First-principles data

r2SCAN gives Sc at the Os position in OsAl [Pm-3m] a QTAIM atomic charge q(Sc) of 1.42 e, a local magnetic moment on Sc of 0 Bohr magnetons, a trace of the relaxation volume tensor of 8.0 Å3, a shortest Sc-Al interatomic distance of 2.74 Å and a shortest Sc-Os interatomic distance of 2.94 Å.
r2SCAN gives the Sc-vacancy pair (Sc_{Zr}–V_{O}) in baddeleyite (ZrO2) (charge -1, on the O site with 4 Zr at 2.15 to 2.27 Å, atom: Sc with 6 O at 2.05 to 2.30 Å, part of the defect) (remark: the vacancy's electrons may be shared out unevenly) a ground-state partial charge on scandium from Bader analysis of 2.04 e.
r2SCAN predicts that one extra Sc atom in porous carbon-doped silicon oxide (SiCOH) with two methyl groups for each three Si (charge +1, mean over cells) (remark: the glass is a bond-switching model; a saddle is unconfirmed) has a Bader charge on the scandium (Sc) atom at the migration transition state of 1.93 e, a M_tot at the migration TS of 0.0 Bohr magnetons, a shortest interatomic distance to Sc at the migration transition state of 1.81 Å and an E_strain(TS) of the amorphous host, migration of 7.93 eV.
r2SCAN (VASP) predicts that Sc on Al's site at the intrinsic stacking fault on (111) in AlN [F-43m] (charge 0) has a Q_Bader(Sc), site nearest the fault plane of 1.9 e, a minimum Sc–N separation for the site nearest the fault plane of 2.042 Å, a distance of the Sc atom from its nominal position when occupying the site nearest the fault plane of 0.04 Å, a Q_Bader(Sc), far from the fault of 1.8 e, a shortest Sc–N bond length far from the fault of 2.044 Å and a Sc off-site displacement (far from the fault plane) of 0.00 Å.
r2SCAN gives the Zr-H pair (Zr_{Sc}–H_{i}) in C-type Sc2O3 (charge 0, on the Sc site with 6 O at 2.08 to 2.16 Å, atom: Sc with 6 O at 2.07 to 2.22 Å and 1 H at 2.11 Å, 2.1 Å from the defect) a ground-state partial charge on scandium from Bader analysis of 2.07 e and a Sc Bader charge variation ΔQ with respect to the perfect lattice of 0.00 e.
r2SCAN gives the F-Sc pair (F_{C}–Sc_{Si}) in 4H-SiC (4H polytype, charge +2, on the C site with 4 Si at 1.88 to 1.90 Å and the Si site with 4 C at 1.88 to 1.89 Å, atom: Sc with 3 C at 2.08 to 2.14 Å and 1 F at 2.09 Å, part of the defect) a ground-state partial charge on scandium from Bader analysis of 1.74 e.
rev-vdW-DF2 gives Sc adatom on free-standing O-doped 1H-TaS2 monolayer (one upper-face S replaced by O) (where it lands from below) a Bader effective charge of Sc, positive for electron loss of 1.58 e, a Hirshfeld magnetic moment of Sc of 0.00 Bohr magnetons, a M_tot of 0.0 Bohr magnetons, a nearest-neighbour Sc–S distance of 2.33 Å and a nearest-neighbour Sc–Ta distance of 3.23 Å.
r2SCAN predicts that Sc at the W position in WSi2 [I4/mmm] has a QTAIM atomic charge q(Sc) of 1.31 e, a local magnetic moment on Sc of 0 Bohr magnetons, a trace of the relaxation volume tensor of 6.2 Å3, a shortest Sc-Si interatomic distance of 2.62 Å and a shortest Sc-W interatomic distance of 3.21 Å.